Simulation summary

formula & space group & case & functional & remark & result \\
\hline
V$_{11}$Pt & #71 & (001) face, t$_{film}$ = 6.2 Å & r²SCAN+SOC & - & density of states within about 0.2 eV of the Fermi level 1.410 states/eV per atom \\
La$_{3}$IrNi$_{2}$Sn$_{3}$ & #189 & - & DFT (PBEsol) & - & density of states within about 0.2 eV of the Fermi level 0.458 states/eV per atom; shear modulus (Hill average) 49.19 GPa; Young's modulus (Hill average) 126.7 GPa; elastic constant C11 150.6 GPa; elastic constant C12 55.69 GPa; elastic constant C13 80.15 GPa \\
MnIr$_{3}$ & #187 & (11$\bar{2}$0) face, t$_{film}$ = 4.0 Å & DFT (PBEsol) & - & density of states within about 0.2 eV of the Fermi level 1.338 states/eV per atom; spin polarisation near the Fermi level 4.92 %; largest spin moment on one atom 2.342 μB \\
Sr$_{2}$PtIn$_{6}$ & #164 & (10$\bar{1}$0) face, t$_{film}$ = 17.1 Å & DFT (r2SCAN) & doubtful & density of states within about 0.2 eV of the Fermi level 0.508 states/eV per atom \\
La$_{2}$AsSe & #141 & - & rev-vdW-DF2 & - & density of states within about 0.2 eV of the Fermi level 0.360 states/eV per atom \\
GeTe & #166 & - & rVV10 & - & density of states within about 0.2 eV of the Fermi level 0.060 states/eV per atom \\
MgLa2P2 & - & (100) film, about 12 Å thick (on the ordered crystal's own axes), with Sm for the outermost La & hybrid DFT (HSE06) & - & density of states within about 0.2 eV of the Fermi level 0.146 states/eV per atom; spin polarisation near the Fermi level 7.70 %; largest spin moment on one atom 5.715 μB \\
MnFeAs & #216 & (110) face, t$_{film}$ = 5.7 Å & DFT (PBEsol) & doubtful & density of states within about 0.2 eV of the Fermi level 0.904 states/eV per atom; spin polarisation near the Fermi level 46.71 %; largest spin moment on one atom 2.811 μB \\
NbIr$_{4}$Al$_{5}$ & #123 & (101) face, t$_{film}$ = 8.7 Å & MS-B86bl & - & density of states within about 0.2 eV of the Fermi level 0.407 states/eV per atom \\
Sc$_{4}$Pd$_{2}$Al & #166 & - & r²SCAN+rVV10 & - & density of states within about 0.2 eV of the Fermi level 0.733 states/eV per atom \\
Hf$_{6}$Zr$_{2}$N & #225 & (111) face, t$_{film}$ = 10.3 Å & r²SCAN+SOC & - & density of states within about 0.2 eV of the Fermi level 1.244 states/eV per atom \\
LuAg4 & I4/m & - & DFT (r2SCAN) & - & density of states within about 0.2 eV of the Fermi level 0.307 states/eV per atom \\
BaCa3Pd & P63/mmc & (10-10) surface, 7.0 Å film & DFT (r2SCAN) & doubtful & density of states within about 0.2 eV of the Fermi level 0.793 states/eV per atom \\
W2IrRh & P4/mmm & - & DFT (r2SCAN) & - & density of states within about 0.2 eV of the Fermi level 0.414 states/eV per atom; mean Fermi velocity 7.674 10⁵ m/s \\
VMo & #129 & (001) face, t$_{film}$ = 12.2 Å & DFT (PBEsol) & doubtful: the cells may differ in a second way, such as a distortion that only some of them made, so their differences needn't come from the stated change & density of states within about 0.2 eV of the Fermi level 1.284 states/eV per atom \\
WPt2 & Cmcm & (001) surface, 9.0 Å film & MVS & - & density of states within about 0.2 eV of the Fermi level 0.551 states/eV per atom \\